DFT results

ordered AuGaSe$_{0.5}$Te$_{1.5}$ in C2 / vdW-DF-cx / average volume per atom: 29 Å³ per atom
cubic boron monophosphide, +1.5% shear strain between [110] and [001] / mBEEF / total energy per atom referenced to zero strain: 1.657 meV/atom / σ$_{shear}$: 3.072 GPa